Simulation summary

We ran r2SCAN+rVV10 on a C atom (in a molecule with no bond to the surface; bonded to H, 2 C and Hf; one of 8 alike) of intact adsorbed Hf(MeCp)2Me(OMe) on amorphous SiO2 bearing 4.1 silicon-bound CH3 groups per square nanometer (0.69 nm⁻² coverage) (remark: one small patch, and a learned potential made the glass) and found that its shortest bond length C-C is 1.41 Å, its longest bond length C-C is 1.42 Å and its height above the adsorbate-free surface's top heavy atom is 3.9 Å.